Calculations on triclinic Ca1 Nb2 S6 in P-1 with r²SCAN yield a D_calc of 3.52 g/cc, a ΔE vs. competing phases of 73 meV per atom, an atomization energy per atom of 4.93 eV/atom and a total DOS at the Fermi energy of 0.20 per eV per atom.